Simulation summary

Q: What does DD-r2SCAN give for Se on O's site in bixbyite In2O3 [Ia-3] (net spin 0 μB at charge +2 and 1 μB at charge +1) (remark: one charge is never the lowest (negative U); the host also self-traps holes; such barriers missed their lab check, and real ones can be far lower)?
A: The classical barrier for hole capture at charge state +1 (configuration-coordinate diagram) is 0.05 eV.

Q: What does HISS give for a N(O) center in ordered Hf₀.₅Zr₀.₅O₂ [Pc] (on the O site with 2 Hf + 2 Zr neighbours at a mean 2.19 Å, net spin 1 μB at charge +4 and 0 μB at charge +3) (remark: it has rearranged away from the named sites; one charge is never the lowest (negative U); the host also self-traps holes; such barriers missed their lab check, and real ones can be far lower)?
A: The classical barrier for hole capture at charge state +3 (configuration-coordinate diagram) is 0.00 eV and the hole capture barrier from Marcus theory (initial charge state +3) is 0.00 eV.

Q: What does DFT-r2SCAN give for Sr on Ga's site in beta-Ga2O3 [C2/m] (on the Ga site with 6 O neighbours at a mean 2.00 Å, net spin 2 μB at charge +1 and 1 μB at charge 0, in a metastable form at charge 0) (remark: the same atoms are lower as another defect; one charge would lose its carrier to a band; the host also self-traps holes; from an extrapolated curve; such barriers missed their lab check, and real ones can be far lower)?
A: The classical barrier for hole capture at charge state 0 (configuration-coordinate diagram) is 0.15 eV and the hole capture barrier from Marcus theory (initial charge state 0) is 0.16 eV.

Task: estimate the HISS result for an In(P) center in zinc-blende indium monophosphide (net spin 2 μB at charge 0 and 1 μB at charge -1) (remark: from an extrapolated curve; such barriers missed their lab check, and real ones can be far lower).
Answer: classical activation energy for electron capture at charge 0, from the CC diagram 0.06 eV and classical barrier for hole capture at charge state -1 (configuration-coordinate diagram) 0.90 eV

Q: What does DFT-r2SCAN give for the Al(Zn)-V(Ga) complex in indium gallium zinc oxide [P2/m] (with its cations ordered, net spin 1 μB at charge -1 and 0 μB at charge -2) (remark: one charge is never the lowest (negative U); the same atoms are lower as another defect; such barriers missed their lab check, and real ones can be far lower)?
A: The classical activation energy for electron capture at charge -1, from the CC diagram is 0.22 eV, the Marcus barrier height for electron trapping at the defect with charge -1 is 0.27 eV and the hole capture barrier from Marcus theory (initial charge state -2) is 0.03 eV.

Q: What does HISS give for Bi on Y's site in cubic Y2O3 [Ia-3] (on the Y site with 6 O neighbours at a mean 2.28 Å, net spin 1 μB at charge +1 and 0 μB at charge 0) (remark: one charge is never the lowest (negative U); such barriers missed their lab check, and real ones can be far lower)?
A: The classical activation energy for electron capture at charge +1, from the CC diagram is 1.91 eV and the Marcus barrier height for electron trapping at the defect with charge +1 is 2.09 eV.

Q: What does DD-r2SCAN give for the N(O)-N(O) complex in monoclinic hafnium(IV) oxide (on the O site with 4 Hf neighbours at a mean 2.20 Å and the O site with 4 Hf neighbours at a mean 2.20 Å, net spin 1 μB at charge -1 and 0 μB at charge -2, in a metastable form at charge -2) (remark: one charge is never the lowest (negative U); the pair isn't bound at some charges; such barriers missed their lab check, and real ones can be far lower)?
A: The classical activation energy for electron capture at charge -1, from the CC diagram is 1.58 eV and the Marcus barrier height for electron trapping at the defect with charge -1 is 1.99 eV.

Q: What does HISS give for the Hf(Si)-Fᵢ complex in alpha-quartz silicon(IV) oxide (net spin 1 μB at charge 0 and 0 μB at charge -1, in a metastable form at charge 0) (remark: such barriers missed their lab check, and real ones can be far lower)?
A: The classical activation energy for electron capture at charge 0, from the CC diagram is 1.83 eV and the hole capture barrier from Marcus theory (initial charge state -1) is 0.01 eV.

Task: estimate the DFT-r2SCAN result for the Li(Ga)-Zn(Ga) complex in alpha-gallium mononitride (net spin 1 μB at charge 0 and 2 μB at charge -1, in a metastable form at charge -1) (remark: the spin is unsure; such barriers missed their lab check, and real ones can be far lower).
Answer: classical activation energy for electron capture at charge 0, from the CC diagram 0.17 eV and classical barrier for hole capture at charge state -1 (configuration-coordinate diagram) 0.70 eV

Task: estimate the DFT-r2SCAN result for a Nᵢ center in m-zirconium(IV) oxide (net spin 0 μB at charge +1 and 1 μB at charge 0, in a metastable form at charge +1) (remark: a lower electronic state was found; one charge is never the lowest (negative U); one vibration describes it poorly; the host also self-traps holes; such barriers missed their lab check, and real ones can be far lower).
Answer: classical barrier for hole capture at charge state 0 (configuration-coordinate diagram) 0.00 eV

Q: What does DD-r2SCAN give for a N(O) center in anatase titanium(IV) oxide [I4₁/amd] (net spin 2 μB at charge +3 and 1 μB at charge +2, in a metastable form at charge +2) (remark: one charge is never the lowest (negative U); one vibration describes it poorly; from an extrapolated curve; such barriers missed their lab check, and real ones can be far lower)?
A: The classical activation energy for electron capture at charge +3, from the CC diagram is 0.01 eV.

Q: What does DFT-r2SCAN give for Ni on Al's site in rhombohedral LaAlO3 [R-3c] (net spin 1 μB at charge 0 and 2 μB at charge -1) (remark: such barriers missed their lab check, and real ones can be far lower)?
A: The classical activation energy for electron capture at charge 0, from the CC diagram is 0.79 eV, the Marcus barrier height for electron trapping at the defect with charge 0 is 1.02 eV and the hole capture barrier from Marcus theory (initial charge state -1) is 0.01 eV.